Calculated properties

## β-tin monosulfide
r²SCAN+rVV10 shifted to the HSE06 gap results
calculated onset above band gap: 0.61 eV
onset of direct absorption at 10 per μm: 1.69 eV
direct absorption at 589 nm: 30 per μm
efficiency of an ideal solar cell 0.5 μm thick by direct absorption: 10.7 %